DFT results

Within hybrid DFT (HSE06), ScNbO4 (space group C2/m) is found to have a lattice parameter a of 12.85 angstrom, a length of lattice vector b of 3.890 angstrom and a c lattice constant of 6.830 angstrom.
Within DFT (r2SCAN), Al3Ni2V (space group P4/mmm) is found to have a lattice parameter a of 2.777 angstrom, a c lattice constant of 9.730 angstrom, a density ρ of 5.516 g cm⁻³, an average nearest-neighbor distance of 2.507 angstrom and a shortest interatomic contact of 2.463 angstrom.
Within DFT (r2SCAN), ordered InP0.75Sb0.25 (space group P1) is found to have a lattice parameter a of 4.289 angstrom, a length of lattice vector b of 7.429 angstrom and a c lattice constant of 7.432 angstrom.
W2NCl8 (space group P-1) was studied in r2SCAN+rVV10, where its lattice parameter a equals 6.228 angstrom, its length of lattice vector b equals 6.294 angstrom and its c lattice constant equals 6.946 angstrom.
A (10-10) film of Ti3Ni3GeSi2 (about 10 Å thick (on the ordered crystal's own axes)) was studied in DFT-PBEsol, where its lattice parameter a equals 3.683 angstrom, its length of lattice vector b equals 6.069 angstrom, its average nearest-neighbor distance equals 2.399 angstrom and its thickness between the outermost atoms equals 9.390 angstrom.
Cd5MgS4Te2 (space group P3m1) was studied in DFT (r2SCAN), where its lattice parameter a equals 4.308 angstrom and its c lattice constant equals 20.99 angstrom.
ZnO (space group P3m1) was studied in DFT (r2SCAN), where its lattice parameter a equals 3.229 angstrom and its c lattice constant equals 15.69 angstrom.
An I-for-Te substitution (I(Te)) in ZnHgSTe (space group P63mc) (1 out of 8) was studied in DFT (r2SCAN), where its lattice parameter a equals 4.298 angstrom, its c lattice constant equals 13.88 angstrom, its average nearest-neighbor distance at the 4-coordinate dopant site equals 2.968 angstrom and its ΔV/V (per-atom volumes) equals 1.980 %.